{"formula": "bixbyite indium(III) oxide", "sg": "Ia-3", "case": "Tc_In defect, on the In site with 6 O neighbours at a mean 2.18 Å, net spin 2 μB at charge +2 and 3 μB at charge +1, in a metastable form at charge +2", "xc": "r²SCAN + one-dimensional multiphonon theory with HSE06 coupling", "remark": "other routes probably dominate; depends on where the coupling is taken; such values missed their lab check badly, and real capture can be far faster", "electron trapping cross-section at 300 K, direct multiphonon mechanism, trap charge +2 before capture [cm²]": 2e-16}
{"formula": "InGaZnO4 (IGZO)", "sg": "P2/m", "case": "Ga_Zn–V_In complex, with its cations ordered, on the In site with 6 O neighbours at a mean 2.19 Å, net spin 1 μB at charge -1 and 0 μB at charge -2", "xc": "HSE06 + one-dimensional multiphonon theory", "remark": "from an extrapolated curve; near or past the s-wave limit, so it only shows fast capture; such values missed their lab check badly, and real capture can be far faster", "direct NMP hole capture cross section, 300 K, charge state -2 [cm²]": 1.6e-13, "direct NMP hole capture cross section, 150 K, charge state -2 [cm²]": 3.1e-13, "direct NMP hole capture cross section, 450 K, charge state -2 [cm²]": 1.1e-13, "nonradiative hole capture coefficient at 300 K, direct multiphonon emission, for a centre initially in charge state -2 [cm³/s]": 1.3e-06, "apparent activation energy E_σ for hole capture at charge -2, from the cross-section near 300 K [eV]": -0.02}
{"formula": "c-silicon", "case": "Tc_Si defect, net spin 1 μB at charge 0 and 0 μB at charge -1", "xc": "HSE06 + one-dimensional multiphonon theory", "remark": "from an extrapolated curve; other routes probably dominate; such values missed their lab check badly, and real capture can be far faster", "direct NMP hole capture cross section, 300 K, charge state -1 [cm²]": 3e-24, "direct NMP hole capture cross section, 150 K, charge state -1 [cm²]": 1.1e-24, "direct NMP hole capture cross section, 450 K, charge state -1 [cm²]": 9.7e-24, "nonradiative hole capture coefficient at 300 K, direct multiphonon emission, for a centre initially in charge state -1 [cm³/s]": 4.7e-17, "apparent activation energy E_σ for hole capture at charge -1, from the cross-section near 300 K [eV]": 0.06}
{"formula": "2H-aluminum nitride", "case": "Hf_Al–V_N complex, net spin 1 μB at charge +1 and 2 μB at charge 0", "xc": "r²SCAN + one-dimensional multiphonon theory with HSE06 coupling", "remark": "other routes probably dominate; such values missed their lab check badly, and real capture can be far faster", "electron trapping cross-section at 300 K, direct multiphonon mechanism, trap charge +1 before capture [cm²]": 2.9e-21}
{"formula": "wurtzite gallium(III) nitride", "sg": "P63mc", "case": "Sn_Ga–H_i complex, net spin 1 μB at charge +1 and 0 μB at charge 0, in a metastable form at charge 0", "xc": "r²SCAN + one-dimensional multiphonon theory with HSE06 coupling", "remark": "one charge is never the lowest (negative U); from an extrapolated curve; near or past the s-wave limit, so it only shows fast capture; such values missed their lab check badly, and real capture can be far faster", "electron trapping cross-section at 300 K, direct multiphonon mechanism, trap charge +1 before capture [cm²]": 8e-13}
{"formula": "beta-silicon carbide", "case": "Co_Si defect, net spin 4 μB at charge -1 and 3 μB at charge -2", "xc": "HSE06 + one-dimensional multiphonon theory", "remark": "the spin is unsure; other routes probably dominate; such values missed their lab check badly, and real capture can be far faster", "electron trapping cross-section at 300 K, direct multiphonon mechanism, trap charge -1 before capture [cm²]": 5.2e-23, "electron trapping cross-section at 150 K, direct multiphonon mechanism, trap charge -1 before capture [cm²]": 1.7e-23, "electron trapping cross-section at 450 K, direct multiphonon mechanism, trap charge -1 before capture [cm²]": 8.2e-23, "electron capture coefficient C_n at 300 K by direct multiphonon capture, initial charge state -1 [cm³/s]": 1.1e-15, "activation energy of the electron capture cross-section near 300 K, charge state -1 [eV]": 0.03}
{"formula": "wurtzite ZnO", "sg": "P63mc", "case": "Te on O's site, net spin 0 μB at charge +2 and 1 μB at charge +1", "xc": "HISS + one-dimensional multiphonon theory with HSE06 coupling", "remark": "a lower electronic state was found; one vibration describes it poorly; the carrier changes its orbital on the way; such values missed their lab check badly, and real capture can be far faster", "direct NMP hole capture cross section, 300 K, charge state +1 [cm²]": 1e-20}
{"formula": "zinc-blende cadmium telluride", "sg": "F-43m", "case": "Cr_Cd defect, net spin 3 μB at charge +1 and 4 μB at charge 0", "xc": "DD-r²SCAN + one-dimensional multiphonon theory with HSE06 coupling", "remark": "from an extrapolated curve; near or past the s-wave limit, so it only shows fast capture; such values missed their lab check badly, and real capture can be far faster", "direct NMP hole capture cross section, 300 K, charge state 0 [cm²]": 6.8e-14}
{"formula": "ceria (cerium dioxide)", "case": "Sc_Ce defect, net spin 2 μB at charge +1 and 1 μB at charge 0", "xc": "r²SCAN + one-dimensional multiphonon theory with HSE06 coupling", "remark": "the same atoms are lower as another defect; the carrier changes its orbital on the way; from an extrapolated curve; other routes probably dominate; such values missed their lab check badly, and real capture can be far faster", "electron trapping cross-section at 300 K, direct multiphonon mechanism, trap charge +1 before capture [cm²]": 5.3e-19}
{"formula": "C-type yttria", "case": "Al_Y defect, on the Y site with 6 O neighbours at a mean 2.28 Å, net spin 2 μB at charge +2 and 1 μB at charge +1", "xc": "r²SCAN + one-dimensional multiphonon theory with HSE06 coupling", "remark": "one charge would lose its carrier to a band; the host also self-traps holes; from an extrapolated curve; such values missed their lab check badly, and real capture can be far faster", "direct NMP hole capture cross section, 300 K, charge state +1 [cm²]": 2.2e-22}
{"formula": "low quartz (silicon dioxide)", "case": "P_Si–H_i complex, net spin 1 μB at charge +1 and 0 μB at charge 0, in a metastable form at charge 0", "xc": "HISS + one-dimensional multiphonon theory with HSE06 coupling", "remark": "it has rearranged away from the named sites; one charge is never the lowest (negative U); one vibration describes it poorly; depends on where the coupling is taken; such values missed their lab check badly, and real capture can be far faster", "direct NMP hole capture cross section, 300 K, charge state 0 [cm²]": 2.1e-20}
{"formula": "HfZrO4", "sg": "Pc", "case": "Y on Zr's site next to a vacancy of O, on the O site with 1 Hf + 2 Zr neighbours at a mean 2.11 Å, net spin 1 μB at charge +2 and 0 μB at charge +1", "xc": "r²SCAN + one-dimensional multiphonon theory with HSE06 coupling", "remark": "one charge would lose its carrier to a band; the host also self-traps holes; from an extrapolated curve; such values missed their lab check badly, and real capture can be far faster", "direct NMP hole capture cross section, 300 K, charge state +1 [cm²]": 2.7e-21}